First-principles data

BaSnPbO3 (Cc)
functional: hybrid DFT (HSE06)
remark: doubtful: it includes the strain energy of another functional's geometry
energy of mixing from BaSn2O3 and BaPb2O3 in the C2/c structure: -12.71 meV/atom